Crystal  Symmetry  System  Method  Remark  Result
MgIr2Ga  P4/mmm, No. 123  -  DFT (r2SCAN)  -  field gradient Vzz (Ir) -1.16 ×10²¹ V/m²; field gradient's asymmetry (Ir) 0.00
GaIrS  Pmn21  -  DFT (r2SCAN)  -  quadrupole coupling size (Ir) 613 MHz; highest NQR line (Ir) 324 MHz
Sr6NiZn  Amm2  -  DFT (r2SCAN)  -  quadrupole coupling size (Zn) 19.6 MHz; highest NQR line (Zn) 5.68 MHz
delta-Er2S3  P21/m  -  r2SCAN0  -  formation energy -2.49 eV per atom
AgInSeS  Cc, No. 9  -  r2SCAN+rVV10  -  rms displacement along one axis at 298 K (Ag) 0.200 Å; rms displacement along one axis at 298 K (In) 0.131 Å; rms displacement along one axis at 298 K (Se) 0.139 Å; rms displacement along one axis at 298 K (S) 0.138 Å
Ni5Ir2Zn  Fmm2, No. 42  193Ir nuclear gamma resonance (NGR) spectrum  DFT (r2SCAN)  -  quadrupole splitting (Ir) -0.66 mm/s; field gradient Vzz (Ir) -4.22 ×10²¹ V/m²; field gradient's asymmetry (Ir) 0.32
CaNbVIr2  I-4m2, No. 119  -  DFT (r2SCAN)  -  field gradient Vzz (Ir) -26.6 ×10²¹ V/m²; field gradient's asymmetry (Ir) 0.08; quadrupole coupling size (Ir) 525 MHz; highest NQR line (Ir) 263 MHz
Fe5Co4Ge  C2/m, No. 12  -  r2SCAN + spin-orbit coupling  -  magnetic anisotropy constant 0.060 MJ/m³; magnetic anisotropy energy 0.0048 meV per magnetic atom; magnetic anisotropy field 0.072 T; magnetic hardness parameter 0.13; bound on the energy product 116 kJ/m³
Cu(C4H4N2)(SCN)  P21, No. 4  conduction electrons  r2SCAN + spin-orbit coupling  The undoped crystal's own electrons and holes change the coefficient by 10 μV/K or more up to 10¹⁸ per cm³ at 900 K, and the second set's often at heavier doping and lower temperature too. Those values hang on the gap, and on giving electrons and holes the same relaxation time. r2SCAN usually makes a gap too narrow. HSE06 gives these bands a gap of 2.49 eV; The electrons are so heavy that they may hop rather than move in bands, which the calculation assumes  highest power factor over relaxation time (300 K) 5.9 ×10¹⁰ W/(m K² s); highest power factor over relaxation time (600 K) 5.0 ×10¹⁰ W/(m K² s); highest power factor over relaxation time (900 K) 3.8 ×10¹⁰ W/(m K² s)
CaCrO3  C2/c, No. 15  -  r2SCAN + spin-orbit coupling  -  orbital moments (spins along [1 0 0.45], Cr) -0.033 μB; orbital moments (spins along b, Cr) -0.027 μB
K5OsO6  C2/m  -  DFT (r2SCAN)  -  field gradient Vzz (Os) 18.4 ×10²¹ V/m²; field gradient's asymmetry (Os) 0.03; quadrupole coupling size (Os) 383 MHz; highest NQR line (Os) 191 MHz
BaCaRh2N2  P-4m2, No. 115  -  DFT (r2SCAN)  -  width of hyperbolic range 0.60 eV
Na5Hf2F13  C2/m, No. 12  substitutional Nb impurity at the Hf site, Δμ at the growth limit of lowest defect ΔHf  r2SCAN with HSE06 band edges  -  formation energy with Fermi level in mid gap -0.94 eV
CsHgMoCl6  P312, No. 149  -  r2SCAN + spin-orbit coupling  -  orbital moments (spins along [0.03 0 1], Mo) -0.053 μB
AgHg2F6  P42/mnm, No. 136  -  DFT (r2SCAN)  -  field gradient Vzz (Hg) -24.8 ×10²¹ V/m²; field gradient's asymmetry (Hg) 0.77; quadrupole coupling size (Hg) 232 MHz; highest NQR line (Hg) 127 MHz
FrCuMnF6  P-1, No. 2  -  r2SCAN+U  -  mean Bader charge (Fr) 0.96 e; mean Bader charge (Cu) 1.44 e; mean Bader charge (Mn) 2.04 e; mean Bader charge (F) -0.74 e
bronze-phase titanium dioxide  -  substitutional Nb impurity at the Ti site, Wyckoff position 4i (0.1, 0, 0.21), at the chemical potential limit that most favours the defect  r2SCAN with HSE06 band edges  further charges may be stable  formation energy with Fermi level at valence band top (charge +1) -3.57 eV
Sr5Sn3  I4/mcm  holes  HSE06 + spin-orbit coupling  -  Seebeck coefficient at 300 K (doping 1e+18 per cm³) -6 μV/K; Seebeck coefficient at 300 K (doping 1e+19 per cm³) 1 μV/K
Ca2CoRuO6  P-1, No. 2  -  r2SCAN+U  -  elastic constant (C24) 12.1 GPa; elastic constant (C25) 15.8 GPa; elastic constant (C26) -12.7 GPa; elastic constant (C34) -1.0 GPa; elastic constant (C35) 26.2 GPa; elastic constant (C36) 3.0 GPa
LaIrAl4  Cmcm, No. 63  -  DFT (r2SCAN)  -  quadrupole coupling size (Ir) 178 MHz; highest NQR line (Ir) 91.1 MHz
Ba5Au2Ga  I4/mcm  197Au Mössbauer spectrum  DFT (r2SCAN)  -  quadrupole splitting (Au) 1.93 mm/s; field gradient Vzz (Au) 16.1 ×10²¹ V/m²; field gradient's asymmetry (Au) 0.91
CdIn4Sb4Se  R3m, No. 160  -  r2SCAN+rVV10  -  rms displacement along one axis at 298 K (Cd) 0.149 Å; rms displacement along one axis at 298 K (In) 0.136 Å; rms displacement along one axis at 298 K (Sb) 0.127 Å; rms displacement along one axis at 298 K (Se) 0.126 Å
La2Ti2O5Se2  C2/m, No. 12  -  DFT (r2SCAN)  -  mean phonon frequency (La) 135 cm-1; mean phonon frequency (Ti) 294 cm-1; mean phonon frequency (O) 378 cm-1; mean phonon frequency (Se) 147 cm-1
Ag4TeO5  I4/m, No. 87  -  GW (G₀W₀@HSE06)  -  calculated band gap 1.30 eV